Task: estimate the PBEsol+U+V (U and V by linear response) result for Ta2MoO8 (Cmcm, #63) (element: Mo).
Answer: largest moment of an atom by PBEsol+U+V 0.00 μB